Simulation summary

Mg2Ge4TeS2Se3 (space group Cm)
functional: PET-OMAD-S (machine-learned potential)
remark: doubtful: the cell and its end members may not have kept one structure
mixing enthalpy with respect to Cm Mg2Ge4S3Se3 and Cm Mg2Ge4Te3Se3: 7.042 meV atom⁻¹

Mg2Ge4Te2SSe3 (space group Cm)
functional: HSE06 hybrid DFT
remark: doubtful: it includes the strain energy of another functional's geometry
mixing enthalpy with respect to Cm Mg2Ge4S3Se3 and Cm Mg2Ge4Te3Se3: -10.74 meV atom⁻¹